## Ca₃Cu₂Ga₃ (Cmcm)
r²SCAN results
interband part of Im ε(ω) at a photon energy of 3 eV: 7.0
interband part of Im ε(ω) at a photon energy of 5 eV: 4.6

## Cu₂Au₃Ga (Cmmm)
r²SCAN results
interband part of Im ε(ω) at a photon energy of 3 eV: 9.0
interband part of Im ε(ω) at a photon energy of 5 eV: 5.4

## La3CBi (Pm-3m)
r2SCAN+rVV10 results
interband part of Im ε(ω) at a photon energy of 3 eV: 10
interband part of Im ε(ω) at a photon energy of 5 eV: 8.4

## Pd₂Sn (P6₃/mmc)
r²SCAN results
interband part of Im ε(ω) at a photon energy of 3 eV: 9.3
interband part of Im ε(ω) at a photon energy of 5 eV: 8.2